{"compound": "ordered In0.5Al1.5O3", "space_group": "#12", "method": "DFT-PBEsol", "remark": "without LO-TO splitting", "highest optical phonon frequency at Γ [cm^-1]": 853}
{"compound": "C4 Hf1 Si1 Ta2", "space_group": "#156", "method": "PET-OMAD-S (machine-learned potential)", "remark": "without LO-TO splitting", "highest optical phonon frequency at Γ [cm^-1]": 818}
{"compound": "C4H8I4Sn", "space_group": "#114", "system": "3 GPa", "method": "rVV10", "remark": "without LO-TO splitting", "highest optical phonon frequency at Γ [cm^-1]": 3107}
{"compound": "Ge1 Pd1 Ti1", "space_group": "#187", "method": "DFT-PBEsol", "remark": "without LO-TO splitting", "highest optical phonon frequency at Γ [cm^-1]": 257}
{"compound": "Al6Si5", "space_group": "R-3c", "method": "MACE-MPA-0 (machine-learned potential)", "remark": "without LO-TO splitting", "highest optical phonon frequency at Γ [cm^-1]": 370}
{"compound": "In4Al2SbAs5", "space_group": "P3m1", "method": "DFT-PBEsol", "remark": "without LO-TO splitting", "highest optical phonon frequency at Γ [cm^-1]": 341}
{"compound": "C15 CaPt2", "space_group": "#227", "system": "lattice fixed to that of CaRh2", "method": "DFT (r2SCAN)", "remark": "without LO-TO splitting", "highest optical phonon frequency at Γ [cm^-1]": 254}
{"compound": "Sr4Sn3O10", "space_group": "I4/mmm", "method": "DFT-PBEsol", "remark": "without LO-TO splitting", "highest optical phonon frequency at Γ [cm^-1]": 745}
{"compound": "Au2 F6 Ti1", "space_group": "#162", "method": "DFT (LDA)", "remark": "without LO-TO splitting", "highest optical phonon frequency at Γ [cm^-1]": 608}
{"compound": "V3FeN", "space_group": "Cmcm", "method": "MACE-MPA-0 (machine-learned potential)", "remark": "without LO-TO splitting", "highest optical phonon frequency at Γ [cm^-1]": 460}
{"compound": "Cl1 Cs1 Ge1 O6", "space_group": "#149", "method": "MACE-MPA-0 (machine-learned potential)", "remark": "without LO-TO splitting", "highest optical phonon frequency at Γ [cm^-1]": 716}
{"compound": "Ag1 O1 Y3", "space_group": "#127", "method": "PET-OMat-S (machine-learned potential)", "remark": "without LO-TO splitting", "highest optical phonon frequency at Γ [cm^-1]": 335}
{"compound": "C6 Mo2 Si3 W1", "space_group": "#156", "method": "PET-OMat-S (machine-learned potential)", "remark": "without LO-TO splitting", "highest optical phonon frequency at Γ [cm^-1]": 828}
{"compound": "Pt5 Sc1", "space_group": "#191", "method": "PET-OMat-S (machine-learned potential)", "remark": "without LO-TO splitting", "highest optical phonon frequency at Γ [cm^-1]": 256}
{"compound": "Au1 Nb6 Ti1", "space_group": "#38", "method": "PET-MAD-S 1.6 (machine-learned potential)", "remark": "without LO-TO splitting", "highest optical phonon frequency at Γ [cm^-1]": 238}
{"compound": "Ca1 Cl6 Ni1", "space_group": "#148", "method": "DFT-PBEsol", "remark": "without LO-TO splitting", "highest optical phonon frequency at Γ [cm^-1]": 345}